First-principles data

r2SCAN on HSE06 geometries run on α-gallium mononitride, Ti_i center, charge +1, spin 3/2, about C3v symmetry, nucleus: Ga with 4 N at 1.95 to 1.96 Å, 3.8 Å from the atom with the most spin, mean of 3 alike (remark: the ground state is unsure) finished: quadrupole coupling eQVzz/h of ⁶⁹Ga = -2.56 MHz, net spin on the atom (in its Voronoi cell) = 0.011 electrons